We ran PBEsol+D3 on C12H8Br2AuN4 in P-1 (at 5 GPa) (remark: doubtful: the average over energy may be far from the value at the Fermi level itself, and can even change the other way) and found that its density of states N(E) averaged over approximately E$_F$ ± 0.4 eV is 0.104 states/eV per atom.

We ran DFT-r2SCAN on orthorhombic La-Ni-Sn compound La$_3$Ni$_2$Sn$_7$ in Cmmm, No. 65 (-0.8% uniaxial strain parallel to [010]) and found that its density of states N(E) averaged over approximately E$_F$ ± 0.4 eV is 0.396 states/eV per atom and its stress along the uniaxial loading direction (positive for tension) is -0.943 GPa.

When tetragonal Ti-Ta-Nb-Co compound Ti$_2$TaNbCo$_{12}$ in P4/mmm, No. 123 is calculated with DFT-HSE06, the density of states N(E) averaged over approximately E$_F$ ± 0.4 eV is 0.276 states/eV per atom.

When orthorhombic Ta-Co-Ir compound TaCoIr in Pmm2, No. 25 is calculated with DFT-PBEsol, the density of states N(E) averaged over approximately E$_F$ ± 0.4 eV is 0.612 states/eV per atom and the energy per atom referenced to the Pmmm atomic arrangement is 10.49 meV/atom.

We ran SCAN on hexagonal tungsten gallium carbide W$_3$GaC$_2$ in P6$_3$/mmc, No. 194 and found that its density of states N(E) averaged over approximately E$_F$ ± 0.4 eV is 0.583 states/eV per atom.

When monoclinic Ti-Ta-Al compound Ti$_6$TaAl$_5$ in P2/m, No. 10 is calculated with DFT-PBEsol, the density of states N(E) averaged over approximately E$_F$ ± 0.4 eV is 0.835 states/eV per atom.

We ran DFT-HSE06 on orthorhombic SbGaNAs in Pmm2, No. 25 (remark: doubtful) and found that its density of states N(E) averaged over approximately E$_F$ ± 0.4 eV is 0.218 states/eV per atom.

When monoclinic Ga$_4$In$_3$N$_6$As in Cm, No. 8 is calculated with DFT-PBEsol, the density of states N(E) averaged over approximately E$_F$ ± 0.4 eV is 0.058 states/eV per atom.